Simulation summary

HSE06//r²SCAN+rVV10 gives the removal of one surface atom as SiH(g) on initially bare Si0.5Ge0.5(100)-p(2×2) with buckled dimers after adsorption of 3.3 H per nm² (cell area 1.23 nm²) (remark: not checked against measurements; an upper bound; one random arrangement of the alloy) a removal energy at the easiest site found, with any ligands taken from the surface of 6.22 eV.
r2SCAN predicts that an O atom (bonded to 2 In and 2 Zn; 3.60 Å from the defect) at an O vacancy holding one H (charge +1; as H on metal; the missing O was bonded to 3 In and 1 Zn; nearest metals In at 2.3 Å, In at 2.4 Å, In at 2.4 Å, Zn at 2.7 Å and In at 2.9 Å) in amorphous indium zinc oxide with an atomic In:Zn ratio of 2:1 (remark: such values missed their lab check; a learned potential made the glass; the structure isn't a minimum in HSE06; includes a lasting rearrangement of the glass; the sign means little, as η is near 1) has a ¹⁷O quadrupolar coupling constant C_Q of -3.08 MHz and an EFG tensor asymmetry of 0.91.
r²SCAN+rVV10 predicts that the etch step (*NH)(*O)2SiF + H2O(g) → (*O)2SiF(OH)···*NH2 (H2O adding across the Si-N back bond; NH in place of one of the site's O neighbours) on hydroxylated (101) surface of α-cristobalite SiO2 with 4.9 single silanol groups nm⁻² (cell area 1.63 nm²) has a ΔE_ZPE for the barrier measured from the adsorbed state of -0.09 eV, a zero-point energy correction to the transition-state energy, relative to the separated reactants of 0.01 eV, a ΔZPE of adsorption before reaction of 0.1 eV and a ΔE_ZPE for the reaction, from isolated reactants to product of 0.17 eV.
detailed balance with unit sticking on RPBE//rev-vdW-DF2 gives the SiI2/HfSi(210) adsorption system (Si-terminated surface, crystal axes chosen so that b < c < a) (remark: the same calculation in rev-vdW-DF2 missed its lab check on binding energies) a log10 of the rate constant for desorption in s⁻¹ at 200 °C of -4.9, a log10 of the rate constant for desorption in s⁻¹ at 300 °C of -1.1 and a log10 of the rate constant for desorption in s⁻¹ at 400 °C of 1.5.
harmonic transition-state theory on RPBE//rev-vdW-DF2 gives the reaction SiFI3* → SiI3* + F* on Co/Si-terminated CoSi2(110) (remark: the path may rise further; only an estimate, as no saddle converged; further bonds break past the saddle) a lg(k_rev/s⁻¹) at 300 °C, site-normalised, unit coverages of 4.7 and a log10 of the probability of reaction per surface impingement from the gas at 300 °C of -7.3.
HSE06 gives As_Ga defect in a free-standing GaS monolayer (remark: a lower bound, as the guest's own compounds aren't counted; not checked against measurements) a neutral defect formation energy under Ga-rich conditions, with μ_As referenced to solid As of 2.76 eV and a neutral defect formation energy under S-rich conditions, with μ_As referenced to solid As of 1.21 eV.
HSE06 predicts that a Si dangling bond bonded to two Si atoms and one Ge atom near the interface of a HfO2/SiO2 gate stack on strained Si0.5Ge0.5(001), Si0.5Ge0.5 at the in-plane lattice constant of Si (0.5 Å into the Si0.5Ge0.5 from interface 1, the upper (001) face of Si0.5Ge0.5 against SiO2, total charge 0, reaction: Si• + H2 → Si-H + H) (remark: one path at one site in one model; the bonds that change differ from those named; this method missed its lab check) has a reaction energy at infinite separation of reactants and products of 1.07 eV.
HSE06 gives the beryllium-boron pair (Be_Al–B_Al) in wurtzite aluminum nitride (P6_3mc, No. 186) (charge 0, spin 1/2, about C1 symmetry, nucleus: N with 1 B at 1.67 Å and 3 Al at 1.93 to 1.94 Å, 2.5 Å from the atom with the most spin) an atomic p spin population ρp (PAW sphere) of 0.062 electrons.
r2SCAN predicts that a Zn atom (neighbours O at 1.90, 1.94 and 2.07 Å; H at 1.74 Å; nearest metal Ga at 3.18 Å; 1.74 Å from the defect) at an O vacancy holding one H (charge +1; as H on metal; the missing O was bonded to 1 In, 1 Ga and 1 Zn; nearest metals Zn at 1.8 Å, In at 2.0 Å, Ga at 2.5 Å, Ga at 3.3 Å and In at 3.7 Å) in InGaZnO4 quenched into the amorphous state at 3 K ps⁻¹ (remark: not checked against measurements; a learned potential made the glass; without the cell's charged background, about 0.2 eV higher per unit of positive charge; with the core hole its sign may differ) has a ΔEB(Zn 1s, initial state) with respect to the pristine-film Zn average of 0.80 eV and a Zn 1s binding energy shift without final-state effects, relative to the same atom in the absence of the defect of 0.72 eV.
PBEsol gives a large two-dimensional adatom island on the (0001) face of Ti (titanium) (P6_3/mmc, No. 194) (bulk-terminated (1×1) surface, Wulff construction at T = 0 K using the close-packed A/B steps in alternation plus the open [1-100] step) (remark: the same calculation in r2SCAN+rVV10 missed its lab check) an island shape anisotropy (largest width over smallest width) of 1.15, a fraction of the island perimeter formed by the alternating close-packed A and B steps of 100 % and an open [1-100] step share of the island perimeter of 0.0 %.
rev-vdW-DF2 predicts that an ordered monolayer of the sulfonic acid C4H10O3S (R-SO3H → RSO3* + H*, R = butyl, H* on a surface anion) on clean wz-ZnO(10-10) surface (3.98 × 10¹⁴ molecules/cm², 2 per cell) (remark: this kind of calculation missed its lab check; such tilts were far too large) has a tail tilt ⟨θ⟩ from the surface normal of 41 °.
r2SCAN predicts that a Ga atom (neighbours O at 1.82, 1.82, 1.82 and 1.95 Å; nearest metal Ga at 3.00 Å; 2.41 Å from the defect) at interstitial H (charge +1; as a hydroxyl; nearest metals Ga at 2.4 Å, Ga at 2.4 Å, Ga at 2.4 Å, Ga at 2.5 Å and Ga at 2.9 Å) in amorphous gallium zinc oxide with an atomic Ga:Zn ratio of 5:1 (remark: not checked against measurements; a learned potential made the glass; without the cell's charged background, about 0.2 eV higher per unit of positive charge; with the core hole its sign may differ) has a ΔEB(Ga 1s, initial state) with respect to the pristine-film Ga average of 0.43 eV and a Ga 1s binding energy shift without final-state effects, relative to the same atom in the absence of the defect of 0.47 eV.
r2SCAN predicts that a complex of vanadium on the silicon site and scandium on the silicon site in 4H-silicon carbide (4H polytype, charge 0, on the Si site with 4 C at 1.88 to 1.89 Å and the Si site with 4 C at 1.89 to 1.90 Å, atom: Sc with 4 C at 2.10 to 2.15 Å, part of the defect) has a ground-state Bader charge of Sc of 1.71 e.
LAK ΔSCF on r²SCAN geometries predicts that a Zn atom (with a share of the trapped electrons; neighbours O at 1.93 and 2.16 Å; nearest metal Zn at 2.41 Å; 1.53 Å from the defect) at an O vacancy with one H 2.2 Å away (charge -1; as H on metal; the missing O was bonded to 1 Ga and 3 Zn; the metals nearest to the vacant site are Zn at 1.5 Å, Zn at 1.9 Å, Zn at 2.1 Å, Ga at 2.3 Å and Ga at 3.4 Å) in amorphous gallium zinc oxide with an atomic Ga:Zn ratio of 1:1 (remark: not checked against measurements; a learned potential made the glass; the structure isn't a minimum in HSE06; metals trap two of the electrons; without the cell's charged background, about 0.2 eV higher per unit of positive charge) has a Zn 2p core-level shift (CLS) from the mean Zn binding energy in the pristine film of 0.02 eV.
r2SCAN gives an H atom (neighbours Zn at 1.67 Å (which has 3 O), Zn at 1.69 Å (3 O); nearest O at 2.79 and 2.87 Å) at an O vacancy holding one H (charge 0; as H on metal; the missing O was bonded to 1 Ga and 2 Zn; nearest metals Ga at 1.8 Å, Zn at 1.9 Å, Zn at 1.9 Å, Zn at 3.2 Å and Zn at 3.3 Å) in amorphous gallium zinc oxide with an atomic Ga:Zn ratio of 1:5 (remark: a learned potential made the glass; it may ionize in a larger cell; this form is never the stable one in HSE06) a s-projected atomic spin population (PAW sphere) of 0.034 electrons.
BEEF-vdW on rev-vdW-DF2 geometries gives an ordered monolayer of the amine C18H39N (R-NH2 → RNH2*, R = octadecyl) on bare (110) surface of NiAl (4.33 × 10¹⁴ molecules/cm², 1 per cell) (remark: this kind of calculation missed its lab check; such changes were mostly too negative) a work function change upon coating of -2.87 eV.